crystal & theory & ideal work of separation [J m-2] & shortest interatomic distance across the interface [angstrom] & Φ(Cr$_3$Si) − Φ(PtSb) [eV] \\
\hline
cubic trichromium silicide (111)/hexagonal PtSb(10$\bar{1}$0) & r²SCAN+rVV10 & 3.16 & 2.44 & -0.482 \\